{"formula": "Y6SbO12", "sg": "R-3", "xc": "DFT-HSE06", "mean atomic volume [Å³/atom]": 13.5}
{"formula": "MgBi2F8", "sg": "C2/m", "xc": "DFT-PBEsol", "lowest ω_opt(Γ) (< 0 if imaginary) [cm-1]": 79.39}
{"formula": "CoNiAgIr", "sg": "Pmm2, No. 25", "xc": "DFT-PBEsol", "DOS within ~0.2 eV of EF [states/eV per atom]": 1.389, "Fermi velocity averaged over the Fermi surface [10⁵ m/s]": 2.079, "spin polarization P close to the Fermi level [%]": -37.85, "largest atomic spin magnetic moment [μB]": 1.652}
{"formula": "ZnCu₃", "sg": "Fm3̄m, No. 225", "xc": "MACE-MPA-0 (machine-learned potential)", "mean atomic volume [Å³/atom]": 12.6}
{"formula": "BaLuPd₂Ga₂", "sg": "P3̄m1, No. 164", "xc": "PET-MAD-S 1.6 (machine-learned potential)", "formation energy from the elements [eV/atom]": -0.82}
{"formula": "TaRuN₂", "sg": "Pmma, No. 51", "xc": "DFT-PBEsol", "bulk modulus B [GPa]": 345}
{"formula": "Rb₂TeO₂F₄", "sg": "I4/m, No. 87", "xc": "DFT-PBEsol", "electron effective mass [m_0]": 0.94}
{"formula": "wurtzite ZnSe", "sg": "P63mc", "observed": "band gap = 2.8 eV (wurtzite)", "xc": "DFT-HSE06", "computed Eg [eV]": 2.49}
{"formula": "Ta₃Nb₃As₃Sb₂P", "sg": "C2, No. 5", "case": "-2.25% isotropic strain within the (001) plane", "xc": "DFT-r2SCAN", "lattice constant a [Å]": 4.881, "lattice constant b [Å]": 11.62, "length of lattice vector c [Å]": 7.901, "D_calc [g cm⁻³]": 10.26, "average nearest-neighbor distance ⟨dNN⟩ [Å]": 2.576, "shortest bond length from Nb to its first coordination sphere [Å]": 2.570}
{"formula": "Fr₂Na₃Br₅", "sg": "C2/m, No. 12", "xc": "DFT-r2SCAN", "electron effective mass [m_0]": 0.34}
{"formula": "Al₄As₃Sb", "sg": "Pmm2, No. 25", "case": "+1% isotropic strain within the (001) plane", "xc": "MS1", "E(ε) − E(0) [meV per atom]": 1.665, "mean biaxial stress (tension positive) [GPa]": 1.084}
{"formula": "Cd2AgGaTe4", "sg": "I-42m", "xc": "DFT (LDA)", "reciprocal of the direction-averaged inverse hole effective mass [m_0]": 0.118}